Crystal	Case	Theory	Remark	Hf-177 isotropic HFCC [MHz]	Axial hyperfine constant b of hafnium-177 with A∥ = a + 2b [MHz]
m-HfO₂	pair made of the O vacancy and La replacing Hf, charge -2, spin 1/2, on the O site with 3 Hf at a mean 2.08 Å, about C1 symmetry, nucleus: Hf with 6 O at 2.03 to 2.31 Å, 3.24 Å from the atom with the most spin	HSE06	hardly checked against measurements for such a metal; the orbital term is left out, and may be large; the isotropic part lacks core polarization	-27.9	-2.64